Computed values

When an O atom (of a hydroxyl; neighbours Ga at 1.89 Å (which has 4 O), Ga at 1.97 Å (5 O); H at 0.984 Å; 0.98 Å from the defect) at interstitial H (charge +1; as a hydroxyl; nearest metals Ga at 2.3 Å, Ga at 2.4 Å, In at 2.8 Å, Ga at 2.9 Å and In at 3.0 Å) in amorphous In-Ga-Zn-O (In:Ga:Zn = 1:2:1) is calculated with r²SCAN with half a core hole (remark: such values missed their lab check; a learned potential made the glass; includes a lasting rearrangement of the glass), the O K-edge XAS onset shift vs. the same atom in the defect-free structure is 2.02 eV and the centre-of-gravity shift of the O K-edge absorption spectrum with respect to the same atom in the defect-free cell is 1.24 eV.

We ran r²SCAN with half a core hole on an O atom (neighbours Ga at 1.82 Å (which has 4 O), In at 2.25 Å (6 O), In at 2.31 Å (6 O), In at 2.39 Å (6 O); 2.19 Å from the defect) at an O vacancy (charge +2; the missing O was bonded to 2 In and 1 Ga; nearest metals In at 2.0 Å, In at 2.3 Å, Ga at 2.5 Å, In at 3.1 Å and In at 3.4 Å) in amorphous In-Ga-Zn-O (In:Ga:Zn = 2:1:1) (remark: such values missed their lab check; a learned potential made the glass; includes a lasting rearrangement of the glass) and found that its O K-edge XAS onset shift vs. the same atom in the defect-free structure is -0.17 eV and its centre-of-gravity shift of the O K-edge absorption spectrum with respect to the same atom in the defect-free cell is -0.43 eV.

When an O atom (neighbours Ga at 1.95 Å (which has 5 O), In at 2.10 Å (6 O), In at 2.11 Å (6 O); 3.62 Å from the defect) at an O vacancy (charge 0; the missing O was bonded to 2 In and 1 Ga; nearest metals Ga at 1.6 Å, In at 1.9 Å, In at 2.4 Å, Ga at 3.0 Å and Ga at 3.4 Å) in amorphous In-Ga oxide (In:Ga = 1:2) is calculated with LAK with a full core hole on r²SCAN geometries (remark: such values missed their lab check; a learned potential made the glass), the O K-edge XAS onset shift vs. the same atom in the defect-free structure is 0.20 eV and the centre-of-gravity shift of the O K-edge absorption spectrum with respect to the same atom in the defect-free cell is 0.24 eV.

When an O atom (neighbours Zn at 1.89 Å (which has 4 O), Ga at 1.90 Å (5 O), Zn at 1.94 Å (4 O); 3.5 Å from the defect) at an O vacancy (charge 0; the missing O was bonded to 1 Ga and 3 Zn; nearest metals Zn at 1.6 Å, Ga at 1.6 Å, Zn at 2.4 Å, Zn at 2.4 Å and Ga at 3.2 Å) in a-Ga-Zn-O (cation ratio Ga:Zn = 1:5) is calculated with LAK with a full core hole on r²SCAN geometries (remark: such values missed their lab check; a learned potential made the glass), the O K-edge XAS onset shift vs. the same atom in the defect-free structure is -0.36 eV and the centre-of-gravity shift of the O K-edge absorption spectrum with respect to the same atom in the defect-free cell is 0.29 eV.